[r²SCAN] Cu2ZnO3 (I-4m2), bands: r2scan: bandwidth of the frontier d states = 1.56 eV, maximum hopping amplitude t_max of the frontier d bands = 0.162 eV, effective lattice dimensionality set by the strong intersite hopping amplitudes = 2, frontier d-level spread = 0.00 eV
[r²SCAN] copper trifluoride (CuF₃) (#140): net magnetization = 0.00 Bohr magnetons per atom
[r²SCAN] H2 Ru1 Ti2 (#139): density = 6.53 g/cm^3, formation energy with respect to competing phases = 66 meV/atom, N(EF) = 0.29 per eV per atom
[PBE against the same mixture] Ba2 Br2 Cu3 O4 (#139), compare: mixture: formation energy from competing phases (GGA-PBE) = -6 meV/atom
[r²SCAN+rVV10] Ge1 Li1 Na1 S3 (#8): net magnetization = 0.00 Bohr magnetons per atom
[r²SCAN] Mg2 O4 Pd1 (#74): density = 4.77 g/cm^3, cohesion energy = 4.63 eV per atom
[r²SCAN] Hf2 Ru1 V3 (#194): compression modulus = 185 GPa
[r²SCAN] Ba2 O6 Sb1 Tl1 (#225): density = 7.76 g/cm^3, formation energy with respect to competing phases = -56 meV/atom, cohesion energy = 4.68 eV per atom
[the RPA on formation and cohesion (on PBEsol's orbitals)] L21-Ni₂TiAl (remark: from hcp Ti): ACFDT-RPA formation energy = -0.59 eV per atom
[r²SCANh] Ba3 Cl2 In2 O5 (#139): ΔEf = -2.53 eV per atom
[r²SCAN] Gd3 In1 O6 (#12): net magnetization = 0.00 Bohr magnetons per atom
[r²SCAN+rVV10] Ba1 Te3 Tl4 (#166): density = 7.55 g/cm^3, formation energy with respect to competing phases = 22 meV/atom, cohesion energy = 3.16 eV per atom